Calculated properties

## Hf2Zr2O (P4/mmm)
r2SCAN results
bulk modulus K: 140 GPa